Crystal	Symmetry	Functional	Remark	E_form [eV/atom]
ZrTiGe2O8	I-4	r2SCAN	-	-2.6
Au3GaSn intermetallic	P2_1/m, monoclinic	HSE06	doubtful: it includes the strain energy of another functional's geometry	-0.1
Si3Ge2C	Cmc21	r2SCAN	-	0.1
Zr2MoGe2 (zirconium molybdenum germanide)	P4/mbm, tetragonal	rev-vdW-DF2	doubtful: it includes the strain energy of another functional's geometry	-0.6